Calculated properties

[DFT (r2SCAN)] Cs3TlF4 in R3m: min. optical phonon freq. at Γ (imag. as negative) = 34.62 1/cm
[DFT-PBEsol] Y2Au2Sn in Immm, keeping the Y2Pt2Sn lattice (remark: without LO-TO splitting): highest phonon wavenumber at q = 0 (without LO–TO splitting) = 204 1/cm